Simulation summary

[r²SCAN+D3] a-Se₀.₄₁As₀.₃₉Sb₀.₂ (remark: a learned potential made the glass): calculated band gap excluding tail states = 1.41 eV
[r²SCAN with HSE06's shift] amorphous Sn29Al25In24Ga22 oxide (remark: a learned potential made the glass): calculated optical gap E_opt from Tauc extrapolation = 2.77 eV, RI at 633 nm = 1.969
[r²SCAN+rVV10] amorphous Hf63Zr25La12 oxynitride with 41% N (remark: a learned potential made the glass): density ρ = 8.343 g/cm^3, modulus of elasticity = 142 GPa, cation coordination number (mean) = 6.00, average bond length d_avg = 2.189 Å, formation energy per atom = -2.84 eV per atom
[DFT-r2SCAN] Co₀.₅₅B₀.₂₈Ni₀.₁₇ amorphous alloy (remark: a learned potential made the glass): density ρ = 8.132 g/cm^3, mean coordination = 11.9, average bond length d_avg = 2.351 Å, formation energy per atom = -0.0171 eV per atom